Computed values

crystal, symmetry, system, theory, mean distance to the nearest neighbour [Å], shortest distance from N to its first shell of neighbours [Å], longest distance from N to its first shell of neighbours [Å]
AlInN5Sc3, #107, "(110) biaxial strain, ε∥ = +3%, ε⊥ = 0", DFT (PBEsol), 2.149, 2.049, 2.550